## the intermediate in the aqueous cleavage of the Si-Ge bond of Si(OSiH3)2(GeH3)-GeH3 (a cluster model of SiGe under its native oxide) by water, 3 further explicit waters, in pure water, direct path with no adduct; at this point: with the bond broken and a new group on the center
ωB97M-V/SMD//B3LYP-D4 results
intrinsic atomic orbital charge on the central Si: 1.54 e
intrinsic atomic orbital charge on the leaving Ge: -0.31 e